crystal & space group & theory & result \\
\hline
hexagonal ScCo$_{2}$ & P6$_{3}$/mmc & r2SCAN & mean Bader basin volume (Sc) 10.7 Å³; mean Bader basin volume (Co) 15.3 Å³ \\
SrAu5Al & I-4m2 & r2SCAN & mean Bader basin volume (Sr) 16.8 Å³; mean Bader basin volume (Au) 22.2 Å³; mean Bader basin volume (Al) 9.4 Å³ \\
rhombohedral Cs$_{2}$Ca(TeO$_{3}$)$_{2}$ & R$\bar{3}$m & r2SCAN & mean Bader basin volume (Cs) 33.2 Å³; mean Bader basin volume (Ca) 12.1 Å³; mean Bader basin volume (Te) 20.3 Å³; mean Bader basin volume (O) 18.2 Å³ \\
tetragonal Fr$_{2}$CdBr$_{2}$Cl$_{2}$ & I4/mmm & r2SCAN+rVV10 & mean Bader basin volume (Fr) 42.6 Å³; mean Bader basin volume (Cd) 16.2 Å³; mean Bader basin volume (Br) 42.4 Å³; mean Bader basin volume (Cl) 29.1 Å³ \\
triclinic C$_{26}$H$_{34}$N$_{8}$NiO$_{6}$S$_{2}$ & P$\bar{1}$ & r2SCAN+rVV10 & mean Bader basin volume (N) 11.3 Å³; mean Bader basin volume (H) 5.9 Å³; mean Bader basin volume (Ni) 8.6 Å³; mean Bader basin volume (C) 9.3 Å³; mean Bader basin volume (O) 15.8 Å³; mean Bader basin volume (S) 33.5 Å³ \\
cubic Sr$_{2}$MgWO$_{6}$ & Fm$\bar{3}$m & r2SCAN & mean Bader basin volume (Sr) 16.0 Å³; mean Bader basin volume (Mg) 4.3 Å³; mean Bader basin volume (W) 8.3 Å³; mean Bader basin volume (O) 13.2 Å³ \\
orthorhombic MnCo$_{5}$ & Cmmm & r2SCAN & mean Bader basin volume (Mn) 10.5 Å³; mean Bader basin volume (Co) 11.5 Å³ \\
monoclinic NaPtBr$_{5}$ & C2/c & r2SCAN+rVV10 & mean Bader basin volume (Na) 10.7 Å³; mean Bader basin volume (Pt) 16.4 Å³; mean Bader basin volume (Br) 33.3 Å³ \\